Simulation summary

| Formula | Case | Theory | Remark | Result |
|---|---|---|---|---|
| Si(100)-(2×1), with one H on each dimer atom, then modified (H replaced by F: 5.1 per nm²) | recoil ejection of SiF from the surface, kick along the outward normal to the group SiF as a whole, which has 3 Si-Si bonds to the surface and whose Si lies 1.52 Å below the highest atom, 1.18 nm² cell at 0 K, one trajectory after a recoil of 8.61 eV | r2SCAN molecular dynamics | - | perpendicular kinetic energy E_⊥ of SiF at 8.8 fs 7.66 eV; perpendicular kinetic energy E_⊥ of SiF at 19.3 fs 5.40 eV; perpendicular kinetic energy E_⊥ of SiF at 29.8 fs 3.62 eV; perpendicular kinetic energy E_⊥ of SiF at 44.8 fs 2.60 eV; perpendicular kinetic energy E_⊥ of SiF at 61.3 fs 2.07 eV; perpendicular kinetic energy E_⊥ of SiF at 79.3 fs 1.54 eV |
| rearranged form of amorphous Si3N4 with F and NH | recoil ejection of SiF from the surface, kick along the outward normal to the group SiF as a whole, which has 3 Si-N bonds to the surface and whose Si lies 1.49 Å below the highest atom, 1.16 nm² cell at 0 K, one trajectory after a recoil of 16.52 eV | r2SCAN molecular dynamics | a learned potential made the glass | perpendicular kinetic energy E_⊥ of SiF at 81.41 fs 1.42 eV; perpendicular kinetic energy E_⊥ of SiF at 103.91 fs 1.09 eV |
| Si0.5Ge0.5(100)-(2×1), with one H on each dimer atom, then modified (H replaced by F: 3.3 per nm²) | recoil ejection of SiF from the surface, kick along the outward normal to the group SiF as a whole, which has 3 Si-Ge bonds to the surface and whose Si lies 1.52 Å below the highest atom, 1.22 nm² cell at 0 K, one trajectory after a recoil of 7.502 eV | r2SCAN molecular dynamics | - | perpendicular kinetic energy E_⊥ of SiF at 10.3 fs 6.42 eV; perpendicular kinetic energy E_⊥ of SiF at 20.8 fs 4.46 eV; perpendicular kinetic energy E_⊥ of SiF at 32.8 fs 3.00 eV; perpendicular kinetic energy E_⊥ of SiF at 47.8 fs 2.33 eV; perpendicular kinetic energy E_⊥ of SiF at 65.8 fs 1.83 eV; perpendicular kinetic energy E_⊥ of SiF at 85.3 fs 1.34 eV |